## NbWS4, free-standing 2D crystal, +2.4% biaxial strain in its plane
r2SCAN meta-GGA results
mean distance to the closest neighbouring atom: 2.439 Å
height difference Δz between the highest and lowest atoms: 3.066 Å
shortest center-to-vertex distance in the W coordination polyhedron: 2.424 Å
longest center-to-vertex distance in the W coordination polyhedron: 2.443 Å